We ran PET-OMAD-S (machine-learned potential) on an ordered Cd0.6Zn0.4S(010) slab (Cm) (6.0 Å thin film) and found that its surface formation energy is 0.5 J m⁻².
We ran DFT-PBEsol on a (001)-cut slab of In (indium) (thickness ≈ 11 Å, Ag substituted for the outermost In) and found that its DOS near EF (about ±0.2 eV) is 0.467 states/eV per atom.